Computed values

[vdW-DF-cx] zinc-blende GaAs: computed band-gap energy = 0.38 eV; vs measured: band gap 1.42 eV (cubic, direct)
[hybrid DFT (HSE06)] KH (Fm-3m): computed Eg^dir = 4.49 eV
[optB88-vdW] calcite CaCO3 (R-3c): elastic stiffness c33 = 87.9 GPa, elastic stiffness c44 = 35.5 GPa, elastic stiffness c66 = 47.6 GPa; vs measured: C33 80.1 GPa (calcite, single crystal, 298 K), C44 34.2 GPa (calcite, single crystal, 298 K), C66 43.3 GPa (calcite, single crystal)
[DFT-PBEsol] β-K2SO4-type Tl2SeO4 (remark: it relaxed far from the starting structure): computed band-gap energy = 3.18 eV